ωB97M-V//r²SCAN+rVV10 with a CCSD(T) cluster correction gives the etch step (*N)2(*NH)SiF + H2O(g) + H2O(g) → (*N)2SiF(OH)···*NH2 + H2O(g) (H2O adding across the Si-N back bond (to *NH), with a second H2O as the proton's relay) on β-Si3N4(0001) with 6.0 NH2 and 6.0 NH per nm² (1.50 nm² cell) (remark: r2SCAN+rVV10 missed its lab check on barriers; a lower path may exist) an intrinsic barrier from the adsorbed state of 1.86 eV, an energy of the transition state relative to the isolated reactants of 0.98 eV and a backward barrier from the adsorbed product state of 0.66 eV.
r²SCAN+rVV10 gives the ligand transfer F* + HCl → Cl* + HF, which hands Cl to a top Li atom (originally bonded to 5 F) on LiF(100) (1.18 nm² cell) (remark: this method missed its lab check on barriers; a lower path may exist) an intrinsic barrier from the adsorbed state of 0.83 eV, an energy of the transition state relative to the isolated reactants of 0.50 eV and a backward barrier from the adsorbed product state of 0.63 eV.
RPBE//r²SCAN+rVV10 gives the reaction SiH3Cl(g) → SiH2Cl* + H* (dissociative adsorption) at two neighbouring atoms of a step's edge (bare Si and bare Si) on otherwise hydrogen-terminated Si(001) 2x1 surface with non-rebonded SB-type steps (in-plane supercell area 4.73 nm²) (remark: r2SCAN+rVV10 missed its lab check on barriers; a spin crossing wasn't calculated; its electronic state is in doubt) a forward reaction barrier from the adsorbed state of 0.18 eV, an apparent activation energy (TS relative to the separated reactants) of 0.39 eV, a backward reaction barrier of 2.04 eV and a maximum uphill energy along the reaction pathway, from any state to any later one of 0.39 eV.
rev-vdW-DF2//r²SCAN+rVV10 predicts that the reaction Br* + H* → HBr(g) (recombinative desorption) at two neighbouring top atoms (Si-Br and Ge-H) on otherwise H-covered Si(111) (1.15 nm² cell) (remark: r2SCAN+rVV10 missed its lab check on barriers; a state with two lone dangling bonds may have a lower, spin-polarized form; the saddle may be that of another motion) has a reaction barrier of 2.38 eV, a backward barrier from the adsorbed products of 0.05 eV and an energetic span δE, max(Ej − Ei) with state j after state i, desorption included of 2.94 eV.
HSE06-D3(BJ)//r²SCAN+rVV10 gives the reaction O-H* + HfCl4 → O-HfCl3* + HCl (first ligand exchange) on hydroxylated α-Al2O3(1-102), with 4.1 terminal OH and 4.1 bridging OH per nm² (in-plane supercell area 1.22 nm²) (remark: r2SCAN+rVV10 missed its lab check on barriers) a reaction barrier starting from an intermediate, E_act of 1.76 eV, an apparent activation energy (TS relative to the separated reactants) of -2.34 eV, a ΔE‡_rev (referenced to an intermediate) of 1.80 eV and an energetic span δE, max(Ej − Ei) with state j after state i, desorption included of 1.93 eV.
HSE06-D3(BJ)//r²SCAN+rVV10 predicts that the reaction OH* + CF3COOH → O2CCF3* + H2O on a-SiO₂ (4.1 OH/nm²) (in-plane cell area 1.45 nm²) (remark: r2SCAN+rVV10 missed its lab check on barriers; one patch of a glass that a learned potential made; the slab has a lower form) has a transition-state energy relative to the adsorbed state of 1.17 eV and an apparent barrier (transition state vs. separated reactants) of 0.19 eV.
r²SCAN+rVV10 gives the reaction O-H* + Ti(NMe2)4 → O-Ti(NMe2)3* + HNMe2 (Ti(NMe2)4 = tetrakis(dimethylamido)titanium) on a-HfO₂ (6.7 OH/nm²) (in-plane cell area 1.19 nm²) (remark: this method missed its lab check on barriers; includes a rearrangement of the surface; one patch of a glass that a learned potential made; other bonds change too) a transition-state energy relative to the adsorbed state of 0.11 eV.
r²SCAN on r²SCAN+rVV10 geometries gives the reaction Si-Si + H2 → Si-H + H-Si of one molecule with one Si-Si bond in silicon (amorphous, hydrogenated, 10 at.% H, cell formula H₁₂Si₁₀₈) (one typical site, d(Si–Si) = 2.36 Å, attacked Si bound to 4 Si, leaving Si to 4 Si, ∠(attacked–leaving–neighbor) = 88°, 102°, 111°) (remark: barely checked against measurements; a learned potential made the glass; other bonds change too; probably about 0.2 eV too low, to judge by coupled cluster on molecules) an E_act with respect to the molecule's most favorable state next to the bond of 1.55 eV.
rev-vdW-DF2//r²SCAN+rVV10 gives the etch step *Al + *OH + HBr(g) → *Al-Br + H2O(g) (HBr turning OH into H2O) on AlN(10-10), with one OH on each top Al and one H on each top N (0.93 nm² cell) (remark: not checked against measurements; a barrierless path may exist; a higher saddle may lie on the way; the saddle covers only a later part of the step; the surface is metastable, as it has a lower form) a reaction barrier relative to the initial structure of the pathway of 0.74 eV and an E(TS) − E(separated reactants) of -0.05 eV.
r²SCAN+rVV10 gives the etch step *Sr + *OH + HBr(g) → *Sr-Br + H2O(g) (HBr turning OH into H2O, with its Br going to Sr) on hydroxylated tetragonal SrTiO3(001), SrO-ended, with 3.3 OH that bridge two Sr and 3.3 lattice OH per nm² (1.21 nm² slab cell) (remark: not checked against measurements; no saddle was found; the surface is metastable, as it has a lower form) an ETS − EIS of 0.00 eV and a highest overall barrier between any state and a later state, with the desorption step counted of 0.62 eV.
HSE06-D3(BJ)//r²SCAN+rVV10 predicts that the etch step *PH + HF(g) → F (on 2 In) + *PH-H (HF splitting its H-F bond) on InP(100)-(2×2), ending in P dimers with one H each (1.39 nm² slab cell) (remark: not checked against measurements) has an intrinsic barrier from the adsorbed state of 0.73 eV, an energy of the transition state relative to the isolated reactants of 0.38 eV and a backward reaction barrier of 0.73 eV.
HSE06-D3(BJ)//r²SCAN+rVV10 gives the reaction NH3(g) + CH3* → NH2* + CH4(g) (exchange with a surface group; the molecule's H atom bonds to the surface group's C atom, and the rest of the molecule stays on the surface) at a surface Ga atom on +3.0% in-plane-strained GaN(101̄0) with no spectator adsorbates (neighbouring N capped by H, 1.40 nm² simulation cell) (remark: not checked against measurements) a forward reaction barrier from the adsorbed state of 1.67 eV, an apparent activation energy (TS relative to the separated reactants) of 0.09 eV, a backward barrier from the adsorbed products of 0.29 eV and an energetic span δE, max(Ej − Ei) with state j after state i, desorption included of 1.74 eV.
rev-vdW-DF2 on r²SCAN+rVV10 geometries gives the reaction Si-N + H2S → Si-SH + H-N of one molecule with one Si-N bond in hydrogenated amorphous silicon carbonitride (a-SiCN:H, 39 at.% H, Si₃₆N₂₂C₂₈H₅₄ cell) (for the bond with the lowest-lying transition state identified) (remark: barely checked against measurements; the glass is a bond-switching model; probably about 0.2 eV too low, to judge by coupled cluster on molecules; not counting bonds whose product is barely a minimum; the attacked bond doesn't fully break; a higher saddle may lie on the way) an E_act with respect to the molecule's most favorable state next to the bond of 0.54 eV.
r²SCAN+rVV10 predicts that the reaction P=O + NH3 → P(NH2)-OH of one molecule with one P=O bond in B- and P-doped silica glass with B:P:Si = 3:2:14 (simulated as Si₂₈B₆P₄O₇₅) (one typical site, bond length 1.45 Å, first shell of attacked P: O at 1.45, 1.57, 1.57, 1.60 Å, first shell of double-bonded O: 1 P) (remark: barely checked against measurements; the glass is a bond-switching model; other bonds change too; probably about 0.2 eV too low, to judge by coupled cluster on molecules; includes the molecule's move from another atom, where it may react more easily) has an E_act with respect to the molecule's most favorable state next to the bond of 1.18 eV.
r²SCAN+rVV10 predicts that the reaction Al-O + H2O → Al-OH + H-O of one molecule with one Al-O bond in a-MgAl₂O₄ (for the bond with the lowest-lying transition state identified) (remark: barely checked against measurements; a learned potential made the glass; probably about 0.2 eV too low, to judge by coupled cluster on molecules; the search is unsure in glasses with a metal; the molecule may have easier ways to react; includes the molecule's move from another atom, where it may react more easily) has an E_act with respect to the molecule's most favorable state next to the bond of 0.52 eV.
r²SCAN+rVV10 gives the reaction MoO2Cl2 → MoO2Cl* + Cl* on amorphous WO₃, OH coverage 4.1 nm⁻² (native WOx model) (in-plane cell area 1.46 nm²) (remark: this method missed its lab check on barriers; one patch of a glass that a learned potential made; the saddle may be that of another motion) a transition-state energy relative to the adsorbed state of 0.32 eV and an apparent barrier (transition state vs. separated reactants) of -0.44 eV.